First-principles data

At the r2SCAN+rVV10 level, triclinic C8H10Br3NO8Pb in P-1, no. 2 shows a hole eff. mass (21° from bc-plane normal) of 3.6 m0 and a hole effective mass at 10 degrees from the crystallographic c direction of 5.5 m0. According to r²SCAN, monoclinic Rb3VO(CO3)(O2)2 in Cm, no. 8 has a hole eff. mass (13° from ab-plane normal) of 19 m0 and a m*h,b of 40 m0. At the r2SCAN+U level, trigonal InAlW2O8 in P-3m1, no. 164 shows an ab-plane hole mass of 11 m0 and a mh* (∥ c) of 2.3 m0. According to r2SCAN+rVV10, tetragonal AuCl in I41/amd, no. 141 has an ab-plane hole mass of 2.0 m0 and a mh* (∥ c) of 0.23 m0. At the r2SCAN+rVV10 level, (N2H6)(BF4)2 in P-1 shows a hole effective mass along a direction 7° from [011] of 6.9 m0 and a hole effective mass along a direction 25° from [1−11] of 28 m0. At the r²SCAN level, triclinic Cs3Ag2HP4O14 in P-1, no. 2 shows an effective mass of holes in the a direction of 1.0 m0. At the r²SCAN level, LiLa2CuO2Te2 in P-4m2 shows an ab-plane hole mass of 0.47 m0 and a mh* (∥ c) of 2.8 m0. According to r2SCAN+rVV10, RbTl2BiBr6 in R3 has an ab-plane hole mass of 2.9 m0 and a mh* (∥ c) of 30 m0. At the r²SCAN level, monoclinic Rb2Na2CeO4 in C2/m, no. 12 shows a hole eff. mass (8° from ab-plane normal) of 4.5 m0, a m*h,b of 26 m0 and a hole effective mass at 8 degrees from the crystallographic a direction of 39 m0. At the r2SCAN+rVV10 level, rhombohedral TlAcSe2 in R-3m, no. 166 shows an ab-plane hole mass of 0.45 m0 and a mh* (∥ c) of 0.27 m0. According to r2SCAN+rVV10, rhombohedral Rb3La3HfS8 in R-3m, no. 166 has an ab-plane hole mass of 1.3 m0 and a mh* (∥ c) of 7.8 m0. According to r2SCAN+rVV10, SrYAgTe2Se in Cmcm has an effective mass of holes in the a direction of 0.37 m0, a m*h,b of 0.61 m0 and a mh* (∥ c) of 1.1 m0.